Computed values

An O atom (in C10H18HfNO; bonded to C and Hf; accepting an H bond from O) of the adsorbed product of the step O-Hf(C5H5)(NMe2)2* + iPrOH → O-Hf(C5H5)(NMe2)(OiPr)* + HNMe2 (earlier: HfCp(NMe2)3 binds at O-H and loses NMe2 as HNMe2) on α-cristobalite SiO2(101) with 4.9 single silanols per nm² (coverage 0.61 per nm²) was studied in r2SCAN ΔSCF on r2SCAN+rVV10 geometries (remark: its lab check passed, but had no case like this; the product may have lower forms), where its oxygen 1s ionisation energy referred to the adsorbate-free surface's vacuum level after calibration against a single measured line equals 536.87 eV, its O 1s CLS relative to the substrate component equals -1.10 eV, its ΔBE_initial(O 1s) vs. substrate peak equals -0.26 eV and its O 1s core-level shift from the substrate line (final-state part only) equals -0.84 eV.